{"formula": "Zr2Pt9Ge", "sg": "P4/mmm, no. 123", "xc": "r2SCAN", "⟨ε_2^inter⟩ (800–2500 nm)": 27}
{"formula": "La5SbSe4", "sg": "Immm, no. 71", "xc": "r2SCAN+rVV10", "⟨ε_2^inter⟩ (800–2500 nm)": 4.1}
{"formula": "Sr2InGa2", "sg": "C2/m, no. 12", "xc": "r2SCAN", "⟨ε_2^inter⟩ (800–2500 nm)": 21}
{"formula": "Ca2ZnIn3", "sg": "Cm, no. 8", "xc": "r2SCAN", "⟨ε_2^inter⟩ (800–2500 nm)": 26}
{"formula": "Y2ScRuGa3Ge2", "sg": "Amm2, no. 38", "xc": "r2SCAN", "⟨ε_2^inter⟩ (800–2500 nm)": 18}
{"formula": "ScZr5P6", "sg": "C2/m, no. 12", "xc": "r2SCAN", "⟨ε_2^inter⟩ (800–2500 nm)": 14}
{"formula": "Ag5Zn", "sg": "Cm, no. 8", "xc": "r2SCAN", "⟨ε_2^inter⟩ (800–2500 nm)": 32}
{"formula": "LaMgCdGe2", "sg": "I-4m2, no. 119", "xc": "r2SCAN", "⟨ε_2^inter⟩ (800–2500 nm)": 23}
{"formula": "PrGa6", "sg": "P4/nbm, no. 125", "xc": "r2SCAN", "⟨ε_2^inter⟩ (800–2500 nm)": 40}
{"formula": "vanadium digermanide (VGe2)", "sg": "I4/mmm, no. 139", "xc": "r2SCAN", "⟨ε_2^inter⟩ (800–2500 nm)": 25}
{"formula": "CaRhIrAs2", "sg": "I-4m2, no. 119", "xc": "r2SCAN", "⟨ε_2^inter⟩ (800–2500 nm)": 26}
{"formula": "VWB2", "sg": "Amm2, no. 38", "xc": "r2SCAN", "⟨ε_2^inter⟩ (800–2500 nm)": 34}
{"formula": "Zr5CAs3", "sg": "P63/mcm", "xc": "r2SCAN", "⟨ε_2^inter⟩ (800–2500 nm)": 37}
{"formula": "LuGa2", "sg": "Imma, no. 74", "xc": "r2SCAN", "⟨ε_2^inter⟩ (800–2500 nm)": 34}
{"formula": "Sr2Pt6Ge3", "sg": "P-62m, no. 189", "xc": "r2SCAN", "⟨ε_2^inter⟩ (800–2500 nm)": 31}
{"formula": "Hf4Ni15Sn", "sg": "P4/mmm", "xc": "r2SCAN", "⟨ε_2^inter⟩ (800–2500 nm)": 31}
{"formula": "Pd6PtAu5", "sg": "Cmmm, no. 65", "xc": "r2SCAN", "⟨ε_2^inter⟩ (800–2500 nm)": 40}
{"formula": "LaMnCuC", "sg": "P4/nmm, no. 129", "xc": "r2SCAN", "⟨ε_2^inter⟩ (800–2500 nm)": 35}
{"formula": "La2Ru2Si2B", "sg": "C2/m, no. 12", "xc": "r2SCAN", "⟨ε_2^inter⟩ (800–2500 nm)": 21}
{"formula": "W6Mo2Cr", "sg": "Fmmm, no. 69", "xc": "r2SCAN", "⟨ε_2^inter⟩ (800–2500 nm)": 26}
{"formula": "SrCaSn2P2", "sg": "P4mm, no. 99", "xc": "r2SCAN+rVV10", "⟨ε_2^inter⟩ (800–2500 nm)": 5.4}
{"formula": "ScNi2Pt", "sg": "P4/mmm, no. 123", "xc": "r2SCAN", "⟨ε_2^inter⟩ (800–2500 nm)": 23}
{"formula": "LaPd2Au", "sg": "R-3m, no. 166", "xc": "r2SCAN", "⟨ε_2^inter⟩ (800–2500 nm)": 23}
{"formula": "La4SnBiTe2", "sg": "P2/m, no. 10", "xc": "r2SCAN+rVV10", "⟨ε_2^inter⟩ (800–2500 nm)": 4.6}